DFT results

compound, symmetry, functional, remark, result
AlB5N4P2, Cm, PET-OMAD-S (machine-learned potential), -, ΔEf -0.58 eV/atom
PtAgCuAl, Pmmm, EAM (force field), doubtful: it relaxed to a cell whose proportions differ from the given one's by over 8%, modulus of rigidity (Hill average) 52.47 GPa; modulus of elasticity (Hill average) 140.2 GPa